Calculated properties

crystal, space group, system, observed, method, remark, surface energy per unit area [J/m²]
Hf3Ge2, "P4/mbm, No. 127", "(100) surface plane, 3.6 Å film", -, PET-MAD-S 1.6 (machine-learned potential), -, 2.32
MgPb, "Pmma, No. 51", "(100) surface plane, 16.0 Å film", -, PBE+D3(BJ), doubtful: it includes the strain energy of another functional's geometry, 0.57
TaInSe2, "P-6m2, No. 187", "(11-20) surface plane, 8.5 Å film", -, PBE, doubtful: it includes the strain energy of another functional's geometry, 0.83
K2MgCl4, "I4/mmm, No. 139", "(100) surface plane, 7.4 Å film", -, PBE+D3(BJ), doubtful: it includes the strain energy of another functional's geometry, 0.32
Fe2SeTe, "Pmmn, No. 59", "(100) surface plane, 7.8 Å film", -, LDA, doubtful: it includes the strain energy of another functional's geometry, 0.75
rock-salt europium(II) oxide, -, "(110) surface plane, 5.3 Å film", -, MACE-MPA-0 (machine-learned potential), -, 1.17
barium disilicide, "P6/mmm, No. 191", "(11-20) surface plane, 8.2 Å film", -, PW91, doubtful: it includes the strain energy of another functional's geometry, 0.29
Ge2SiC, P3m1, "(11-20) surface, 5.3 Å film", -, PBEsol, -, 0.98
TaAsO, "P21/c, No. 14", "(010) surface plane, 11.3 Å film", -, PBEsol, -, 1.00
cubic zirconium mononitride, -, "(001) surface plane, 15.9 Å film", -, PBE+rVV10L, doubtful: it includes the strain energy of another functional's geometry, 1.67
HgZnTe2, R3m, "(11-20) surface, 8.9 Å film", -, PBE+D3, doubtful: it includes the strain energy of another functional's geometry, 0.29
cobalt, "Fm-3m, No. 225", "(110) surface plane, 7.3 Å film", "Co (Fm-3m): mean surface energy 2.282 J/m² (high temperature, near melting point)", PBEsol, doubtful: it includes the strain energy of another functional's geometry, 3.39
wurtzite MgSe, P63mc, "(11-20) surface, 6.3 Å film", -, PBE+D3(BJ), doubtful: it includes the strain energy of another functional's geometry, 0.62
Au4Ag, "C2/m, No. 12", "(001) surface plane, 12.3 Å film", -, EAM (force field), -, 1.28
TiNbO4, "I-4m2, No. 119", "(100) surface plane, 5.9 Å film", -, PBE, -, 0.64
Pb4SnSe5, "I4/mmm, No. 139", "(100) surface plane, 6.4 Å film", -, LDA, -, 0.64
Al2AsSb, R3m, "(11-20) surface, 10.5 Å film", -, WC, doubtful: it includes the strain energy of another functional's geometry, 0.63
ZrCuSiAs, "P4/nmm, No. 129", "(100) surface plane, 9.1 Å film", -, PBEsol, -, 1.83
Li2AgGe, "Fm-3m, No. 225", "(110) surface plane, 4.4 Å film", -, r2SCAN, doubtful: it includes the strain energy of another functional's geometry, 0.55
LiAg2, P2/m, "(001) surface, 20.2 Å film", -, PBE, doubtful: it includes the strain energy of another functional's geometry, 0.66
tetragonal tungsten disilicide, -, "(110) surface plane, 13.6 Å film", -, PET-MAD-S 1.6 (machine-learned potential), -, 2.24
Pb5S4Te, "C2/m, No. 12", "(110) surface plane, 8.2 Å film", -, LDA, doubtful: it includes the strain energy of another functional's geometry, 0.45
Nb2WMo2, Fmm2, "(010) surface, 4.6 Å film", -, PBEsol, doubtful: it includes the strain energy of another functional's geometry, 3.00
TiNiAl2, "I4/mmm, No. 139", "(100) surface plane, 4.3 Å film", -, r2SCAN, doubtful: it includes the strain energy of another functional's geometry, 1.59
ZrTiN2, "R-3m, No. 166", "(10-10) surface plane, 4.5 Å film", -, PET-OMat-S (machine-learned potential), -, 2.47
GaAl4P5, "R3m, No. 160", "(11-20) surface plane, 3.9 Å film", -, PBEsol+D3, doubtful: it includes the strain energy of another functional's geometry, 0.98
Ga4Al2Sb3As3, "Cm, No. 8", "(010) surface plane, 18.8 Å film", -, PET-OMAD-S+D3(BJ) (machine-learned potential), -, 0.82
PtInAl, F-43m, "(110) surface, 6.6 Å film", -, PET-MAD-S 1.6 (machine-learned potential), -, 1.15
tetragonal γ-lithium aluminum oxide, -, "(001) surface plane, 6.3 Å film", -, revPBE+D3(BJ), doubtful: it includes the strain energy of another functional's geometry, 2.19
SnSiO4, "Pmn21, No. 31", "(100) surface plane, 5.9 Å film", -, PET-OMAD-S+D3(BJ) (machine-learned potential), -, 1.36
Ti, Fm-3m, "(001) surface, 12.3 Å film", Ti (phase not stated): mean surface energy 1.69 J/m² (at melting point), PBEsol, doubtful: it includes the strain energy of another functional's geometry, 1.81
Ga5AsSb4, "Imm2, No. 44", "(100) surface plane, 8.7 Å film", -, PBE, -, 0.46